DFT results

[CHGNet 0.3.0 (machine-learned potential)] yttrium orthoniobate in P2/c, #13, +1.2% uniaxial strain along [100]: total energy per atom referenced to zero strain = 0.998 meV atom⁻¹, uniaxial stress (tension positive) = 2.060 GPa
[B1WC] ZrLi2K2Te4 in C222, #21: calculated E_g = 2.32 eV